Computed values

Q: What does r2SCAN give for CuAuAl4 (I4_1/amd)?
A: The smallest principal plasma frequency ħω_p is 7.19 eV, the solar absorptance α_s (flat surface) is 31 %, the −ε′/ε″ (633 nm) is 0.48, the reflectance at 633 nm is 42 % and the visible light transmission (VLT) at 10 nm film thickness is 53 %.

Q: What does PBEsol give for Li7Zn5Ge3 (P-43m) (wavelength: 633, thickness: 10)?
A: The smallest principal plasma frequency ħω_p is 4.85 eV, the middle principal plasma frequency normalised by the highest is 1, the reflectance at 633 nm is 28 %, the −ε′/ε″ (633 nm) is 0.00, the L* is 62 and the color coordinate a* is 1.

Q: What does r2SCAN+rVV10 give for RbAuC4 (R-3m)?
A: The smallest principal plasma frequency ħω_p is 0.62 eV, the solar absorptance α_s (flat surface) is 65 %, the −ε′/ε″ (1064 nm) is 3.73, the reflectance at 1064 nm is 62 %, the visible light transmission (VLT) at 10 nm film thickness is 67 % and the difference in reflectivity between polarization directions at a wavelength of 1064 nm is 79 points.

Task: estimate the PBEsol result for Mg2PdZn (Fm-3m) (wavelength: 633, thickness: 10).
Answer: smallest principal plasma frequency ħω_p 8.07 eV, middle principal plasma frequency normalised by the highest 1, reflectance at 633 nm 79 %, −ε′/ε″ (633 nm) 1.14, L* 92 and color coordinate a* -3